Computed values

At the hybrid DFT (HSE06) level, Cs2Tl2NiSn2Te9 [Fmmm, #69] shows a computed minimum direct energy gap of 0.91 eV and a computed E_gap with SO coupling of 0.51 eV. At the r2SCAN+rVV10 level, ErCl3 [Fddd, #70] shows a pressure derivative of the average refractive index (dn/dP) of 54.45 10⁻³ per GPa, a maximum M2 (longitudinal acoustic mode) of 70.33 10⁻¹⁵ s³/kg and a largest Brillouin scattering figure of merit n⁷p²/ρv of 399 10⁻⁹ m² s/kg. At the DFT (r2SCAN) level, a (110)-oriented La3Ti2Ge4N11 surface [P4bm, #100] shows an E_surf of 1.7 J/m^2. According to DFT-PBEsol, Al2WCN2 [P3m1, #156] has a crystallographic density Dx of 7.35 g/cm³, an E_hull (compound itself excluded from the hull) of 324 meV atom⁻¹ and a N(EF) of 0.20 per eV per atom. According to DFT (r2SCAN), a (10-12)-oriented PdHg surface [P6_3/mmc, #194] has an E_surf of 0.8 J/m^2. According to DFT (r2SCAN), the (21-30) surface of PtGa [P63/mmc] has a workfunction of 4.5 eV. According to DFT (r2SCAN), Ga6GeAs4TeSe4 [P1, #1] has a G of 31 GPa and a tensile modulus of 77 GPa. At the DFT (r2SCAN) level, Ni2Pd3 [P4/nmm, #129] shows a volume of 13 Å³ per atom. At the hybrid DFT (HSE06) level, Zr3TiNb4O12N4 [P1, #1] shows a computed minimum direct energy gap of 3.21 eV, a computed E_gap with SO coupling of 3.13 eV, a crystallographic density Dx of 5.97 g/cm³ and an E_hull (compound itself excluded from the hull) of 22 meV atom⁻¹. At the r2SCAN+rVV10 level, LuB [R-3m, #166] shows a G of 61 GPa and a tensile modulus of 153 GPa. At the a model fitted to full electron-phonon transport (PBEsol, on bands fitted to HSE06's) level, SmPN2 [Pmmn, #59] shows a maximum p-type power factor (direction-averaged, from a model fitted to full matrix elements) of 6.5 μW/(cm K²). According to r2SCAN+rVV10, RuAsP3 [Pc] has a bulk modulus B of 152 GPa.